Crystal & Case & Theory & Remark & Result \\
\hline
clean W(110) surface & reaction MoCl5 → MoCl4* + Cl* at a full inhibitor layer of butanal (bound by butanal → C4H7O* + ½ H2; 4.0 per nm²), in-plane cell area 1.48 nm², pressure of the gas 10 Pa & transition-state theory on r2SCAN+rVV10 & not checked against measurements; from a constrained structure, not a true saddle; other bonds change too; the adsorbed precursor is ionized, so this holds only at about one per cell; the inhibitors move aside, over an unknown barrier; the product can fall back, so it assumes a further step that takes 1 s; the top may be a constrained point on the way into the layer; with estimated vibrations & log10 of the net rate per site in s⁻¹, ignoring competing reactions (550 °C) -4.2 \\
clean Cu(111) surface & HfCl4 adsorbed on a full inhibitor layer of butanoic acid (bound by nPrCOOH → C4H7O2* + ½ H2; 6.1 per nm²), in-plane cell area 1.48 nm², pressure of the gas 10 Pa & transition-state theory on optB88-vdW//r2SCAN+rVV10 & not checked against measurements; with estimated vibrations & log10 of the equilibrium fractional coverage by the intact molecule, ignoring reactions (250 °C) -8.6 \\